Computed values

r2SCAN+rVV10 gives a Ti atom (in Cl3Ti; bonded to 3 Cl, and to 2 O of the surface) of the adsorbed product of the step O-H* + TiCl4 → O-TiCl3* + HCl on hydroxylated rutile SnO2(110) (OH_t 4.7 nm⁻², OH_br 4.7 nm⁻²) (coverage 0.78 per nm²) (remark: the product may have lower forms) a shortest bond length Ti-Cl of 2.24 Å, a longest bond length Ti-Cl of 2.33 Å, a shortest bond length Ti-O (to the surface) of 1.73 Å, a longest bond length Ti-O (to the surface) of 2.21 Å and a height above the adsorbate-free surface's top heavy atom of 1.4 Å.